{"compound": "SnGeF8", "space_group": "C2/m", "system": "+2% uniaxial strain along [010]", "method": "PBE0@PBE", "calculated bandgap energy [eV]": 6.46}
{"compound": "ordered InTe0.25Se0.5S0.25", "space_group": "Fmm2", "system": "biaxial ε∥ = -4.5%, (001) plane", "method": "PET-OMat-S (machine-learned potential)", "mean atomic volume [Å³ per atom]": 28.5}
{"compound": "ScIrSi3", "space_group": "I4mm", "system": "using the LaIrSi3 cell parameters", "method": "DFT-PBE", "DOS within ~0.2 eV of EF [states/eV per atom]": 0.311}
{"compound": "Zr2Ti3N5", "space_group": "I4/mmm", "method": "DFT-PBEsol", "mean atomic volume [Å³ per atom]": 10.5}